Simulation summary

DFT-LDA predicts that NbMoRuCo (space group F-43m, no. 216) has an atomic volume of 14 A^3/atom. r²SCAN predicts that In<sub>6</sub>P<sub>3</sub>AsSb<sub>2</sub> (space group P3m1, no. 156) has an atomic volume of 29 A^3/atom.